[G0W0@ωB97X-D3(BJ)//ωB97X-D3(BJ)] gaseous ZnMe(hfac), name: (hexafluoroacetylacetonato)(methyl)zinc (remark: not checked against measurements): binding energy of occupied level 2 (counted from the highest, with levels of like energy grouped) = 10.6 eV, binding energy of occupied level 3 (counted from the highest, with levels of like energy grouped) = 11.2 eV, binding energy of occupied level 4 (counted from the highest, with levels of like energy grouped) = 12.7 eV, binding energy of occupied level 5 (counted from the highest, with levels of like energy grouped) = 13.8 eV, binding energy of occupied level 6 (counted from the highest, with levels of like energy grouped) = 14.2 eV, binding energy of occupied level 7 (counted from the highest, with levels of like energy grouped) = 15.1 eV
[G0W0@ωB97X-D3(BJ)//ωB97X-D3(BJ)] gaseous InMe2(dmp), name: (3-dimethylaminopropyl)dimethylindium (DADI) (remark: not checked against measurements): binding energy of occupied level 2 (counted from the highest, with levels of like energy grouped) = 8.6 eV, binding energy of occupied level 3 (counted from the highest, with levels of like energy grouped) = 9.7 eV, binding energy of occupied level 4 (counted from the highest, with levels of like energy grouped) = 11.8 eV, binding energy of occupied level 5 (counted from the highest, with levels of like energy grouped) = 11.8 eV, binding energy of occupied level 6 (counted from the highest, with levels of like energy grouped) = 12.3 eV, binding energy of occupied level 7 (counted from the highest, with levels of like energy grouped) = 13.0 eV
[G0W0@ωB97X-D3(BJ)//ωB97X-D3(BJ)] gaseous SnMeEt, name: ethyl(methyl)tin (remark: not checked against measurements): binding energy of occupied level 2 (counted from the highest, with levels of like energy grouped) = 9.5 eV, binding energy of occupied level 3 (counted from the highest, with levels of like energy grouped) = 12.4 eV, binding energy of occupied level 4 (counted from the highest, with levels of like energy grouped) = 12.7 eV, binding energy of occupied level 5 (counted from the highest, with levels of like energy grouped) = 13.8 eV, binding energy of occupied level 6 (counted from the highest, with levels of like energy grouped) = 14.9 eV, binding energy of occupied level 7 (counted from the highest, with levels of like energy grouped) = 15.1 eV
[G0W0@ωB97X-D3(BJ)//ωB97X-D3(BJ)] gaseous InCl2(OMe), name: dichloro(methoxo)indium (remark: not checked against measurements): binding energy of occupied level 2 (counted from the highest, with levels of like energy grouped) = 11.1 eV, binding energy of occupied level 3 (counted from the highest, with levels of like energy grouped) = 11.9 eV, binding energy of occupied level 4 (counted from the highest, with levels of like energy grouped) = 12.2 eV, binding energy of occupied level 5 (counted from the highest, with levels of like energy grouped) = 12.4 eV, binding energy of occupied level 6 (counted from the highest, with levels of like energy grouped) = 12.9 eV, binding energy of occupied level 7 (counted from the highest, with levels of like energy grouped) = 14.2 eV
[G0W0@ωB97X-D3(BJ)//ωB97X-D3(BJ)] gaseous AlH(OMe)2, name: hydridodimethoxoaluminium (remark: not checked against measurements): binding energy of occupied level 2 (counted from the highest, with levels of like energy grouped) = 11.2 eV, binding energy of occupied level 3 (counted from the highest, with levels of like energy grouped) = 12.7 eV, binding energy of occupied level 4 (counted from the highest, with levels of like energy grouped) = 15.2 eV, binding energy of occupied level 5 (counted from the highest, with levels of like energy grouped) = 15.5 eV, binding energy of occupied level 6 (counted from the highest, with levels of like energy grouped) = 15.6 eV, binding energy of occupied level 7 (counted from the highest, with levels of like energy grouped) = 15.9 eV
[G0W0@ωB97X-D3(BJ)//ωB97X-D3(BJ)] gaseous Al(Me-amd), name: (N,N'-dimethylacetamidinato)aluminium (remark: not checked against measurements): binding energy of occupied level 2 (counted from the highest, with levels of like energy grouped) = 8.3 eV, binding energy of occupied level 3 (counted from the highest, with levels of like energy grouped) = 11.4 eV, binding energy of occupied level 4 (counted from the highest, with levels of like energy grouped) = 12.0 eV, binding energy of occupied level 5 (counted from the highest, with levels of like energy grouped) = 12.1 eV, binding energy of occupied level 6 (counted from the highest, with levels of like energy grouped) = 13.8 eV, binding energy of occupied level 7 (counted from the highest, with levels of like energy grouped) = 14.4 eV
[G0W0@ωB97X-D3(BJ)//ωB97X-D3(BJ)] gaseous ZnH(OMe), name: hydrido(methoxo)zinc (remark: not checked against measurements): binding energy of occupied level 2 (counted from the highest, with levels of like energy grouped) = 10.3 eV, binding energy of occupied level 3 (counted from the highest, with levels of like energy grouped) = 12.2 eV, binding energy of occupied level 4 (counted from the highest, with levels of like energy grouped) = 14.3 eV, binding energy of occupied level 5 (counted from the highest, with levels of like energy grouped) = 15.1 eV, binding energy of occupied level 6 (counted from the highest, with levels of like energy grouped) = 15.2 eV, binding energy of occupied level 7 (counted from the highest, with levels of like energy grouped) = 17.6 eV
[G0W0@ωB97X-D3(BJ)//ωB97X-D3(BJ)] gaseous Al(MeCp)Me2, name: dimethyl(methylcyclopentadienyl)aluminium (remark: not checked against measurements): binding energy of occupied level 2 (counted from the highest, with levels of like energy grouped) = 9.3 eV, binding energy of occupied level 3 (counted from the highest, with levels of like energy grouped) = 10.0 eV, binding energy of occupied level 4 (counted from the highest, with levels of like energy grouped) = 11.1 eV, binding energy of occupied level 5 (counted from the highest, with levels of like energy grouped) = 12.7 eV, binding energy of occupied level 6 (counted from the highest, with levels of like energy grouped) = 13.0 eV, binding energy of occupied level 7 (counted from the highest, with levels of like energy grouped) = 13.1 eV
[G0W0@ωB97X-D3(BJ)//ωB97X-D3(BJ)] gaseous SbMe2(OSiMe3), name: dimethyl(trimethylsiloxo)antimony (remark: not checked against measurements): binding energy of occupied level 2 (counted from the highest, with levels of like energy grouped) = 10.0 eV, binding energy of occupied level 3 (counted from the highest, with levels of like energy grouped) = 10.5 eV, binding energy of occupied level 4 (counted from the highest, with levels of like energy grouped) = 10.8 eV, binding energy of occupied level 5 (counted from the highest, with levels of like energy grouped) = 12.2 eV, binding energy of occupied level 6 (counted from the highest, with levels of like energy grouped) = 12.5 eV, binding energy of occupied level 7 (counted from the highest, with levels of like energy grouped) = 13.4 eV
[G0W0@ωB97X-D3(BJ)//ωB97X-D3(BJ)] gaseous TeCl(NiPr2), name: chloro(diisopropylamido)tellurium (remark: not checked against measurements): binding energy of occupied level 2 (counted from the highest, with levels of like energy grouped) = 8.9 eV, binding energy of occupied level 3 (counted from the highest, with levels of like energy grouped) = 10.7 eV, binding energy of occupied level 4 (counted from the highest, with levels of like energy grouped) = 11.4 eV, binding energy of occupied level 5 (counted from the highest, with levels of like energy grouped) = 11.8 eV, binding energy of occupied level 6 (counted from the highest, with levels of like energy grouped) = 12.1 eV, binding energy of occupied level 7 (counted from the highest, with levels of like energy grouped) = 12.3 eV
[G0W0@ωB97X-D3(BJ)//ωB97X-D3(BJ)] gaseous In(NMe2)3, name: tris(dimethylamido)indium (remark: not checked against measurements): binding energy of occupied level 2 (counted from the highest, with levels of like energy grouped) = 8.5 eV, binding energy of occupied level 3 (counted from the highest, with levels of like energy grouped) = 10.7 eV, binding energy of occupied level 4 (counted from the highest, with levels of like energy grouped) = 12.7 eV, binding energy of occupied level 5 (counted from the highest, with levels of like energy grouped) = 13.0 eV, binding energy of occupied level 6 (counted from the highest, with levels of like energy grouped) = 13.6 eV, binding energy of occupied level 7 (counted from the highest, with levels of like energy grouped) = 14.7 eV
[G0W0@ωB97X-D3(BJ)//ωB97X-D3(BJ)] gaseous SbH2Br, name: bromodihydridoantimony (remark: not checked against measurements): binding energy of occupied level 2 (counted from the highest, with levels of like energy grouped) = 10.6 eV, binding energy of occupied level 3 (counted from the highest, with levels of like energy grouped) = 11.3 eV, binding energy of occupied level 4 (counted from the highest, with levels of like energy grouped) = 12.5 eV, binding energy of occupied level 5 (counted from the highest, with levels of like energy grouped) = 12.9 eV, binding energy of occupied level 6 (counted from the highest, with levels of like energy grouped) = 18.6 eV, binding energy of occupied level 7 (counted from the highest, with levels of like energy grouped) = 24.0 eV
[G0W0@ωB97X-D3(BJ)//ωB97X-D3(BJ)] gaseous InMe2Br, name: bromodimethylindium (remark: not checked against measurements): binding energy of occupied level 2 (counted from the highest, with levels of like energy grouped) = 10.1 eV, binding energy of occupied level 3 (counted from the highest, with levels of like energy grouped) = 10.4 eV, binding energy of occupied level 4 (counted from the highest, with levels of like energy grouped) = 10.6 eV, binding energy of occupied level 5 (counted from the highest, with levels of like energy grouped) = 13.6 eV, binding energy of occupied level 6 (counted from the highest, with levels of like energy grouped) = 14.3 eV, binding energy of occupied level 7 (counted from the highest, with levels of like energy grouped) = 22.0 eV
[G0W0@ωB97X-D3(BJ)//ωB97X-D3(BJ)] gaseous SnMe3(tBu), name: (tert-butyl)trimethyltin (remark: not checked against measurements): binding energy of occupied level 2 (counted from the highest, with levels of like energy grouped) = 10.0 eV, binding energy of occupied level 3 (counted from the highest, with levels of like energy grouped) = 11.7 eV, binding energy of occupied level 4 (counted from the highest, with levels of like energy grouped) = 13.0 eV, binding energy of occupied level 5 (counted from the highest, with levels of like energy grouped) = 13.6 eV, binding energy of occupied level 6 (counted from the highest, with levels of like energy grouped) = 13.8 eV, binding energy of occupied level 7 (counted from the highest, with levels of like energy grouped) = 14.1 eV
[G0W0@ωB97X-D3(BJ)//ωB97X-D3(BJ)] gaseous AlH2(NCO), name: dihydrido(isocyanato)aluminium (remark: not checked against measurements): binding energy of occupied level 2 (counted from the highest, with levels of like energy grouped) = 11.6 eV, binding energy of occupied level 3 (counted from the highest, with levels of like energy grouped) = 12.3 eV, binding energy of occupied level 4 (counted from the highest, with levels of like energy grouped) = 13.9 eV, binding energy of occupied level 5 (counted from the highest, with levels of like energy grouped) = 15.9 eV, binding energy of occupied level 6 (counted from the highest, with levels of like energy grouped) = 17.1 eV, binding energy of occupied level 7 (counted from the highest, with levels of like energy grouped) = 18.7 eV
[G0W0@ωB97X-D3(BJ)//ωB97X-D3(BJ)] gaseous Mg(SMe)2, name: bis(methanethiolato)magnesium (remark: not checked against measurements): binding energy of occupied level 2 (counted from the highest, with levels of like energy grouped) = 9.5 eV, binding energy of occupied level 3 (counted from the highest, with levels of like energy grouped) = 10.3 eV, binding energy of occupied level 4 (counted from the highest, with levels of like energy grouped) = 12.5 eV, binding energy of occupied level 5 (counted from the highest, with levels of like energy grouped) = 15.0 eV, binding energy of occupied level 6 (counted from the highest, with levels of like energy grouped) = 19.7 eV, binding energy of occupied level 7 (counted from the highest, with levels of like energy grouped) = 23.8 eV
[G0W0@ωB97X-D3(BJ)//ωB97X-D3(BJ)] gaseous SnCl2(C2H4), name: dichloro(ethylene)tin (remark: not checked against measurements): binding energy of occupied level 2 (counted from the highest, with levels of like energy grouped) = 11.0 eV, binding energy of occupied level 3 (counted from the highest, with levels of like energy grouped) = 11.2 eV, binding energy of occupied level 4 (counted from the highest, with levels of like energy grouped) = 11.8 eV, binding energy of occupied level 5 (counted from the highest, with levels of like energy grouped) = 12.3 eV, binding energy of occupied level 6 (counted from the highest, with levels of like energy grouped) = 12.4 eV, binding energy of occupied level 7 (counted from the highest, with levels of like energy grouped) = 14.0 eV
[G0W0@ωB97X-D3(BJ)//ωB97X-D3(BJ)] gaseous SnF(NH2), name: amidofluorotin (remark: not checked against measurements): binding energy of occupied level 2 (counted from the highest, with levels of like energy grouped) = 10.1 eV, binding energy of occupied level 3 (counted from the highest, with levels of like energy grouped) = 13.3 eV, binding energy of occupied level 4 (counted from the highest, with levels of like energy grouped) = 13.9 eV, binding energy of occupied level 5 (counted from the highest, with levels of like energy grouped) = 16.5 eV, binding energy of occupied level 6 (counted from the highest, with levels of like energy grouped) = 26.2 eV, binding energy of occupied level 7 (counted from the highest, with levels of like energy grouped) = 34.3 eV
[G0W0@ωB97X-D3(BJ)//ωB97X-D3(BJ)] gaseous InH2(OSiMe3), name: dihydrido(trimethylsiloxo)indium (remark: not checked against measurements): binding energy of occupied level 2 (counted from the highest, with levels of like energy grouped) = 11.0 eV, binding energy of occupied level 3 (counted from the highest, with levels of like energy grouped) = 11.8 eV, binding energy of occupied level 4 (counted from the highest, with levels of like energy grouped) = 12.2 eV, binding energy of occupied level 5 (counted from the highest, with levels of like energy grouped) = 13.5 eV, binding energy of occupied level 6 (counted from the highest, with levels of like energy grouped) = 13.8 eV, binding energy of occupied level 7 (counted from the highest, with levels of like energy grouped) = 14.1 eV
[G0W0@ωB97X-D3(BJ)//ωB97X-D3(BJ)] gaseous AlCl2(NHMe), name: dichloro(methylamido)aluminium (remark: not checked against measurements): binding energy of occupied level 2 (counted from the highest, with levels of like energy grouped) = 11.9 eV, binding energy of occupied level 3 (counted from the highest, with levels of like energy grouped) = 12.2 eV, binding energy of occupied level 4 (counted from the highest, with levels of like energy grouped) = 12.4 eV, binding energy of occupied level 5 (counted from the highest, with levels of like energy grouped) = 12.6 eV, binding energy of occupied level 6 (counted from the highest, with levels of like energy grouped) = 13.1 eV, binding energy of occupied level 7 (counted from the highest, with levels of like energy grouped) = 13.5 eV